| compound | symmetry | case | functional | remark | result |
|---|---|---|---|---|---|
| amorphous Ga-Zn-O with Ga:Zn = 2:1 | - | Ga atom (bonded to 5 O; 2.52 Å from the defect) at an O vacancy (charge +2; the missing O was bonded to 3 Ga; nearest metals Ga at 2.4 Å, Ga at 2.5 Å, Ga at 2.6 Å, Ga at 2.8 Å and Zn at 3.0 Å) | r²SCAN | not checked against measurements; a learned potential made the glass; includes a lasting rearrangement of the glass; without the cell's charged background, about 0.2 eV higher per unit of positive charge; with the core hole its sign may differ | initial-state Ga 1s binding-energy shift (relative to its element's mean in the defect-free film) -0.38 eV; initial-state Ga 1s binding-energy shift (relative to the same atom without the defect) 0.05 eV |
| monoclinic (P21/c) Hf0.5Zr0.5O2 with Y on 3.12% and Sc on 3.12% of cation sites and compensating vacancies on 1.56% of O sites | - | unstressed, disorder represented by a single Hf15Zr15YScO63 quasirandom cell | DFT-LDA | not checked against measurements | mean optical permittivity 5.07 |
| an isolated pair of neutral Si and La atoms | - | lowest electronic state found, relative to the separate atoms | scalar-relativistic PBE0 | not checked against measurements | interaction energy (2 Å apart) -0.853 eV; interaction energy (2.2 Å apart) -2.500 eV |
| elementary step CH2CHCH2* + O* → CH2CHCH* + OH* on Rh(111) | - | - | RPBE//rev-vdW-DF2 | - | activation barrier from the separately adsorbed reactants 1.65 eV |
| bixbyite indium sesquioxide | Ia-3 | diffusion of In-site Ca via In vacancies, path: the lowest for long-range travel, charge -4 | r²SCAN | the pair may not be bound; a rival form or path lies close; not checked against measurements | migration barrier at a hydrostatic volume change of -1.5% 2.139 eV; migration barrier at a hydrostatic volume change of +1.5% 2.154 eV; migration barrier at -2% biaxial strain in the (001) plane in the most favourable orientation 1.964 eV; migration barrier at +2% biaxial strain in the (001) plane in the most favourable orientation 1.953 eV; migration barrier at -1% strain under uniaxial stress along [110] in the most favourable orientation 2.095 eV; migration barrier at +1% strain under uniaxial stress along [110] in the most favourable orientation 2.151 eV |
| slab model of the orthorhombic Pca21 ZrO2 (100) surface (free-standing, 6 cation layers) | - | polar c axis, coverage of 2 HF per 26 Å² on each face | one-shot HSE06 on r2SCAN+rVV10 orbitals and geometries | not checked against measurements | surface energy (mean of both faces, relative to the crystal and free HF at 0 K) -0.79 J/m²; energy relative to the bulk monoclinic (P21/c) phase and free HF at 0 K -149.6 meV per cation; energy of the crystal that it was cut from relative to the bulk monoclinic (P21/c) phase 62.4 meV per cation; energy change from the bare film (per HF taken up, negative if favorable) -1.738 eV |
| Ag(111) with 0.9 Cl per nm² on its terrace | - | etch step *Ag + *Cl → AgCl(g) (the Ag is an adatom, and takes Cl from the terrace), 1.15 nm² cell | r2SCAN+rVV10 | - | zero-point correction to the reaction energy (to the separated products) -0.02 eV |
| gas-phase dissociative ionization e⁻ + MgH(NHMe) → MgH⁺ + NHMe + 2 e⁻ | - | - | PBE0-D3(BJ)//ωB97X-D3(BJ) | not checked against measurements | thermochemical threshold energy at 0 K 10.05 eV |
| Ruddlesden-Popper Sr3Zr2O7 | - | stress-free, space group Cmc21, the ideal Ruddlesden-Popper cell's axes a ≤ b | r2SCAN+rVV10 | not checked against measurements | mean bond angle at the anions that join octahedra 157.4 degrees |
| the gas-phase reaction InH2(OEt) → InH + EtOH | - | - | ωB97M-V//PBE0-D3(BJ) | not checked against measurements | reaction enthalpy at 298 K 42.9 kJ/mol; Gibbs energy of reaction at 298 K and 1 bar 5 kJ/mol; Gibbs energy of reaction at 500 K and 1 bar -21 kJ/mol; Gibbs energy of reaction at 700 K and 1 bar -46 kJ/mol |
| vacant O site near the boundary between non-crystalline ZrO2 and non-crystalline SiO2 | - | 1.2 Å into the amorphous ZrO2 from interface 1, total charge 0, reaction: the O vacancy + H2 → 2 H on its cations | r²SCAN | one path at one site in one model; the bonds that change differ from those named; the H2 is bound to the site; may include a change elsewhere in the stack; not checked against measurements | energy of the initial state relative to the neutral site alone and H2 in the gas 0.36 eV; energy of the transition state relative to the neutral site alone and H2 in the gas 0.43 eV; energy of the final state relative to the neutral site alone and H2 in the gas -1.21 eV |
| V_O in amorphous In-Zn-O (In:Zn = 1:3 at. ratio) | - | mean over sites, Fermi level at the conduction band minimum, against ½O2 | HSE06 (relaxed in HSE06) | a learned potential made the glass; not checked against measurements | formation energy (charge +2) 2.87 eV |